* Ba2CaPd4Sn3 [P-4m2, tetragonal]: DFT-r2SCAN unscreened Drude plasma energy 3.19 eV, lowest of the three principal unscreened plasma energies 2.23 eV, position of the lowest plasmon resonance 11.30 eV, Q_LSP (−ε′/ε″) at 633 nm 0.51, solar absorptance α_s (opaque) 45 %, visible light transmission (VLT) through a 10 nm film 48 %